DFT results

When Cu incorporated on the Zn sublattice in wurtzite ZnO is calculated with the study of a defect in HSE06 (with r2SCAN's lattice and size correction), the donor level below the CBM (HSE06) is 2.34 eV and the deepest defect energy level above the VBM or below the CBM, whichever is closer (DFT-HSE06) is 0.19 eV.
When Er2Ir2Al intermetallic (Immm) is calculated with r2SCAN, the bulk modulus B is 139 GPa.